First-principles data

Q: What does r²SCAN give for a Zn atom (bonded to 5 O at 2.00 to 2.16 Å) in a-InGaZnO (In:Ga:Zn = 4:1:1) (quenched structure 3, no defects) (remark: such values missed their lab check; a learned potential made the glass)?
A: The quadrupole coupling C_Q of ⁶⁷Zn is 26.3 MHz and the field-gradient asymmetry η is 0.41.

Q: What does ωB97M-V//r²SCAN+rVV10 give for the reaction Hf* + 4 F* + 3 HBr(g) → Hf vacancy + HfFBr3(g) + 3 HF(g) at a top Hf atom (originally bonded to 6 F) on amorphous form of HfOF2 (1.39 nm² surface cell) (remark: r2SCAN+rVV10 missed its lab check on which materials etch; one site of one small amorphous model)?
A: The overall reaction energy per atom removed is 3.63 eV.

Q: What does HSE give for interstitial silicon in c-BN (remark: a lower state may be missing; the guest may have taken a host atom's site; the host's gap may be too narrow; this method missed its lab check)?
A: The transition level above valence band (+4/+2) is 0.88 eV, the transition level below conduction band (+4/+2) is 4.91 eV, the transition level above valence band (+2/0) is 2.83 eV and the transition level below conduction band (+2/0) is 2.96 eV.

Task: estimate the ωB97M-V//r²SCAN+rVV10 result for the etch step (*Si)3SiH + H2O(g) + NH3(g) → (*Si)3Si(OH) + H2(g) + NH3(g) (H2O replacing H, with NH3 as the proton's relay) on Si(111) with a full layer of H, one on each top Si atom (1.15 nm² surface cell) (remark: not checked against measurements).
Answer: co-adsorption energy of both molecules before reaction (negative if bound) -0.54 eV, reaction energy (from the separated reactants to the separated products) -0.54 eV, reaction energy (from the separated reactants to the adsorbed products, before desorption) -0.77 eV and desorption energy of both gaseous products 0.24 eV